First-principles data

Ga2SiO5 (space group Pnma), no spin by DFT (r2SCAN) → E_f -2.42 eV atom⁻¹
Ga2O2(SeO3) (space group C2/m) by r2SCAN+rVV10 → E_f -1.62 eV atom⁻¹
VRuAs (space group P-62m) by DFT (PBEsol) → E_f -0.32 eV atom⁻¹
LaSnTaO6 (space group P21/c) by r2SCAN+rVV10 → E_f -3.01 eV atom⁻¹
AgScIr2O6 (space group P-1) by DFT (r2SCAN) → E_f -1.52 eV atom⁻¹
PtGaSi2 (space group P-1) by DFT (r2SCAN) → E_f -0.32 eV atom⁻¹
BaAg2MnO6 (space group P1) by DFT (r2SCAN) → E_f -1.35 eV atom⁻¹
IrTaO5 (space group Cmmm) by r2SCAN+rVV10 → E_f -1.90 eV atom⁻¹
LiLaGe (space group P-62m), ISPIN = 1 by DFT (r2SCAN) → E_f -0.78 eV atom⁻¹
Ce3EuErN5 (space group P-1) by DFT (r2SCAN) → E_f -1.69 eV atom⁻¹
Co2Sb2O5 (space group Pmn21) by r2SCAN+U+rVV10 → E_f -1.26 eV atom⁻¹
CuSc2Te2F4 (space group Cmcm) by r2SCAN+rVV10 → E_f -2.77 eV atom⁻¹
YGa3O6 (space group C2/c) by DFT (r2SCAN) → E_f -2.54 eV atom⁻¹
In4BiAs3 (space group I-42m) by r2SCAN+rVV10 → E_f -0.26 eV atom⁻¹
MnOs4Ga (space group P-3m1) by DFT (r2SCAN) → E_f 0.09 eV atom⁻¹
Co3MnSe4 (space group P-3m1) by r2SCAN+rVV10 → E_f -0.23 eV atom⁻¹
TiSeF8 (space group P-1) by r2SCAN+rVV10 → E_f -2.75 eV atom⁻¹
Al2WN4 (space group P21/c) by DFT (r2SCAN) → E_f -1.01 eV atom⁻¹
kappa-Ga2O3, ISPIN = 1 by DFT (r2SCAN) → E_f -2.07 eV atom⁻¹ [expt.: Ga2O3 (monoclinic, C2/m): formation enthalpy = -1089.1 kJ/mol (298 K)]
NiAlTaO6 (space group Pbcn) by r2SCAN+U → E_f -2.40 eV atom⁻¹
SiSe3 (space group Cc) by r2SCAN+rVV10 → E_f -0.32 eV atom⁻¹
CsTe3I (space group P2) by DFT (r2SCAN) → E_f -0.65 eV atom⁻¹
Pd5Te3 (space group P2) by r2SCAN+rVV10 → E_f -0.35 eV atom⁻¹
AgSi3As5 (space group C2/m) by r2SCAN+rVV10 → E_f -0.06 eV atom⁻¹
Cs2NiFeO4 (space group C2) by r2SCAN+U → E_f -1.47 eV atom⁻¹
Mn6Cu3Ga (space group P4mm) by DFT (r2SCAN) → E_f -0.11 eV atom⁻¹
Ca3CuNi2N3 (space group Cccm) by DFT (r2SCAN) → E_f -0.72 eV atom⁻¹
NaSr3RuO6 (space group R-3c) by DFT (r2SCAN) → E_f -2.43 eV atom⁻¹
CoAl2Si2 (space group C2/m) by DFT (r2SCAN) → E_f -0.21 eV atom⁻¹
BiSnGeO5 (space group I41) by r2SCAN+rVV10 → E_f -1.67 eV atom⁻¹
Zr2Ni6Al5 (space group Pm-3) by revTPSS → E_f -0.62 eV atom⁻¹
ZnHfO3 (space group Imma) by DFT (r2SCAN) → E_f -2.84 eV atom⁻¹